Relaxed structures from a DFT study of the reaction MoCp(CO)2(NO)* → Mo(cyclo[CCHCHCHCH])(CO)2(NO)* + H* on Mo(110) precovered with 9.1 CO per nm²

They can include metastable forms and reference structures, such as a clean host or a free molecule. Learned potentials proposed many of the starting structures, and made any amorphous part.

A slab (C16Mo100O16), relaxed in rev-vdW-DF2 with the first 50 atoms held:
132
Lattice="13.6343 0 0 -4.5448 12.8545 0 0 0 25" pbc="T T F"
Mo 0 0 6
Mo 2.727 0 6
Mo 5.454 0 6
Mo 8.181 0 6
Mo 10.907 0 6
Mo -0.909 2.571 6
Mo 1.818 2.571 6
Mo 4.545 2.571 6
Mo 7.272 2.571 6
Mo 9.998 2.571 6
Mo -1.818 5.142 6
Mo 0.909 5.142 6
Mo 3.636 5.142 6
Mo 6.363 5.142 6
Mo 9.089 5.142 6
Mo -2.727 7.713 6
Mo 0 7.713 6
Mo 2.727 7.713 6
Mo 5.454 7.713 6
Mo 8.181 7.713 6
Mo -3.636 10.284 6
Mo -0.909 10.284 6
Mo 1.818 10.284 6
Mo 4.545 10.284 6
Mo 7.272 10.284 6
Mo 0.909 1.286 8.226
Mo 3.636 1.286 8.226
Mo 6.363 1.286 8.226
Mo 9.089 1.286 8.226
Mo 11.816 1.286 8.226
Mo 0 3.856 8.226
Mo 2.727 3.856 8.226
Mo 5.454 3.856 8.226
Mo 8.181 3.856 8.226
Mo 10.907 3.856 8.226
Mo -0.909 6.427 8.226
Mo 1.818 6.427 8.226
Mo 4.545 6.427 8.226
Mo 7.272 6.427 8.226
Mo 9.999 6.427 8.226
Mo -1.818 8.998 8.226
Mo 0.909 8.998 8.226
Mo 3.636 8.998 8.226
Mo 6.363 8.998 8.226
Mo 9.089 8.998 8.226
Mo -2.727 11.569 8.226
Mo 0 11.569 8.226
Mo 2.727 11.569 8.226
Mo 5.454 11.569 8.226
Mo 8.181 11.569 8.226
Mo 8.182 0.024 10.438
Mo 10.905 0.012 10.448
Mo 7.264 2.575 10.431
Mo 12.711 2.566 10.448
Mo 0.889 5.115 10.418
Mo 6.382 5.131 10.448
Mo 11.79 5.133 10.432
Mo 9.085 5.15 10.432
Mo -2.72 7.716 10.44
Mo 0.004 7.709 10.421
Mo 1.821 10.275 10.429
Mo 4.556 10.289 10.45
Mo 0.912 12.848 10.439
Mo 1.828 2.545 10.456
Mo 4.555 2.565 10.458
Mo 9.99 2.576 10.462
Mo 3.655 5.147 10.474
Mo 2.715 7.726 10.456
Mo 5.451 7.699 10.475
Mo 8.19 7.707 10.456
Mo -3.609 10.27 10.454
Mo -0.896 10.277 10.459
Mo 7.299 10.286 10.463
Mo -4.533 12.848 10.476
Mo -1.795 12.837 10.456
Mo 0.871 1.306 12.578
Mo 9.106 1.282 12.621
Mo 11.79 1.316 12.588
Mo 10.923 3.841 12.618
Mo -0.035 3.886 12.588
Mo -0.905 6.402 12.63
Mo 4.569 6.419 12.586
Mo 2.756 11.565 12.639
Mo 5.439 11.628 12.596
Mo 8.164 11.607 12.579
Mo 3.647 1.28 12.677
Mo 6.407 1.288 12.684
Mo 5.469 3.849 12.686
Mo 8.236 3.829 12.658
Mo 2.687 3.866 12.684
Mo 7.292 6.421 12.685
Mo 10.021 6.396 12.68
Mo 1.857 6.478 12.676
Mo -1.787 8.98 12.701
Mo 0.894 9.003 12.695
Mo 3.637 9.014 12.687
Mo 6.362 9.035 12.687
Mo 9.115 8.995 12.677
Mo -2.716 11.568 12.685
Mo 0.034 11.569 12.694
C 2.575 7.645 14.13
C 1.656 4.53 14.308
C 5.516 9.915 14.305
C -3.744 12.309 14.264
C 2.759 1.902 14.396
C 4.66 4.499 14.429
C 6.437 7.015 14.432
C 8.289 9.627 14.419
C -2.518 9.494 14.527
C -0.677 12.123 14.518
C 5.867 1.748 14.595
C 9.441 6.772 14.6
C 0.398 9.412 14.625
C 7.891 4.098 14.657
C -1.113 6.567 14.661
C 2.561 11.774 14.667
O 3.217 8.333 14.915
O -4.175 12.621 15.316
O 1.266 4.682 15.405
O 5.27 10.349 15.368
O 2.43 2.012 15.512
O 4.414 4.772 15.537
O 6.125 7.164 15.546
O 8.094 9.902 15.536
O 5.683 1.872 15.734
O 9.277 6.909 15.74
O -2.681 9.649 15.668
O -0.874 12.245 15.659
O 7.754 4.203 15.8
O -1.17 6.627 15.811
O 0.307 9.506 15.774
O 2.499 11.838 15.817
